DFT results

1. hydroxylated anatase TiO2(001), with 4.7 terminal OH per nm², reaction O-H* + Ti(OMe)4 → O-Ti(OMe)3* + MeOH (first ligand exchange), 1.28 nm² cell: HSE06-D3(BJ)//r²SCAN+rVV10 (remark: not checked against measurements) ΔE_ads before reaction (negative if bound) -2.31 eV, reaction energy from separated reactants to separated products -1.29 eV, reaction energy from separated reactants to separated products, best site found -1.47 eV, reaction energy ΔE, separated reactants → adsorbed products (before desorption) -1.49 eV, desorption energy of the gaseous product 0.20 eV
2. RhAl (space group Pm-3m), He trapped at a vacancy of Al, He next to 8 Rh and 6 Al: DFT (r2SCAN) d_min(He-Rh) 2.63 angstrom, d_min(He-Al) 2.93 angstrom, d(He–V_Al) with the vacancy at the nearest ideal Al site 0.00 angstrom
3. amorphous In-Zn oxide (In:Zn = 1:1), O atom (of a hydroxyl; neighbours Zn at 2.01 Å (which has 4 O), Zn at 2.07 Å (5 O), In at 2.48 Å (5 O); H at 0.978 Å; 0.98 Å from the defect) at interstitial H (charge -1; as a hydroxyl; nearest metals Zn at 2.4 Å, Zn at 2.5 Å, Zn at 2.8 Å, Zn at 2.8 Å and Zn at 2.8 Å): HSE06 on r²SCAN geometries (remark: such values missed their lab check; a learned potential made the glass; it may ionize in a larger cell; metals trap two of the electrons, and in HSE06 such forms are almost never as stable as charge +1) ¹⁷O quadrupole coupling C_Q (eQV_zz/h) -5.54 MHz, quadrupolar asymmetry 0.15
4. amorphous Ga-Zn oxide (Ga:Zn = 1:2), O atom (bonded to 1 Ga and 3 Zn; 2.93 Å from the defect) at an O vacancy holding two H (charge +2; as one H on metal and a hydroxyl; the missing O was bonded to 1 Ga and 3 Zn; nearest metals Zn at 1.7 Å, Zn at 2.0 Å, Zn at 2.9 Å, Ga at 3.0 Å and Zn at 3.1 Å): DFT (r2SCAN) (remark: not checked against measurements; a learned potential made the glass; includes a lasting rearrangement of the glass; without the cell's charged background, about 0.2 eV higher per unit of positive charge; with the core hole its sign may differ) initial-state O 1s core-level binding energy shift relative to the O average in the defect-free film 0.10 eV, initial-state ΔBE(O 1s) vs. the same atom without the defect 0.09 eV
5. β-PbF₂ (111) surface, reaction Pb(acac)* + F* + Sn(acac)2(g) → Pb(acac)2* + SnF(acac)(g) at a top Pb atom (originally bonded to 7 F), A = 1.35 nm² per surface cell: r²SCAN+rVV10 (remark: not checked against measurements; a state may be metastable; may include a rearrangement of the surface) reaction energy of the ligand's uptake 0.06 eV
6. gas-phase metathesis [Cu(acac)2] + Al(C₂H₅)₃ → [Cu(C₂H₅)(acac)] + Al(C₂H₅)₂(acac), acac: acetylacetonate: PBE0-D3(BJ)//ωB97X-D3(BJ) (remark: not checked against measurements) molar reaction enthalpy ΔrH at T = 298 K -105.6 kJ mol⁻¹
7. B out-diffusion at the ferromagnetic Ni(100) surface, 1.8 B/nm², most stable site at 2.15–4.3 Å depth → most stable site at depth ≤ 2.15 Å: rev-vdW-DF2 (remark: not checked against measurements; a whole plane shifted sideways, so it may depend on the slab's size; the saddle leads to a state with a displaced host atom) ZPE-uncorrected overall barrier 0.89 eV, zero-point energy correction to the barrier -0.05 eV, pre-exponential factor k0 of the rate coefficient at 300 °C 1.1e+13 s⁻¹
8. monoclinic ZrO2 (space group P21/c), Ge on Zr's site next to Nb on Zr's site, charge -2, spin 1/2, about C1 symmetry, nucleus: Nb with 7 O at 2.00 to 2.28 Å, part of the defect and with the most spin: DD-PBE0 on HSE06 geometries (remark: transition-metal guests' couplings missed their lab check; the orbital term is left out, and may be large) anisotropic hyperfine constant b of ⁹³Nb (A∥ = a + 2b) -94.9 MHz
9. SnO₂ (amorphous), one Kr atom, saddle-point configuration at one amorphous cell's bottleneck, nearest atom 1.55 Å from the bottleneck center in the gas-free matrix, minimum penetrant–matrix distance Kr–O 2.51 Å: r²SCAN+rVV10 (remark: a learned potential made the glass; bonds of the glass change; what the saddle joins is unconfirmed; one of the path's saddles is unconfirmed, so the barrier may be too low; a lower path may be missing; the top is approximate, as no saddle converged) harmonic vibrational frequency of the guest's highest mode with the glass atoms frozen 230 1/cm, 2nd highest harmonic normal-mode frequency of the gas species with the glass network fixed 180 1/cm
10. clean Ta(110) single-crystal surface, ordered monolayer of the amine C18H39N (R-NH2 → RNH2*, R = octadecyl), grafting density 4.35 molecules/nm², 1 per simulation cell: rev-vdW-DF2 (remark: not checked against measurements) ΔE_rxn per molecule (vs uncoated surface + gas, negative if favourable) -2.35 eV, ΔE_rxn per unit area (vs uncoated surface + gas, negative if exothermic) -10.2 eV/nm², work function of the unfunctionalized surface 5.04 eV
11. hydroxylated wurtzite ZnO(10-10) with 3.0 terminal OH, 3.0 bridging OH and 3.0 H₂O per nm², C atom (in C9H24HfN3; bonded to 2 H, N and C; one of 3 alike) of the adsorbed product of the step O-H* + Hf(NEtMe)4 → O-Hf(NEtMe)3* + HNEtMe, areal coverage of 0.75 per square nanometer: PBEsol ΔSCF on r²SCAN+rVV10 geometries (remark: not checked against measurements; the product may have lower forms) carbon 1s core-electron binding energy shift (ΔCEBE) from C bonded to 2 H, N and C in gaseous tetrakis(ethylmethylamino)hafnium -0.79 eV
12. Ca/Si co-substituted wurtzite GaN with cation-site fractions of 8.33% Ca and 8.33% Si, (0001) film, biaxial strain ε = 0%, one quasi-random cation arrangement in a Ga₄₀Ca₄Si₄N₄₈ cell: r²SCAN+rVV10 average Born effective charge of N perpendicular to the c axis -2.65 e, average Born effective charge of N, ∥ c -2.78 e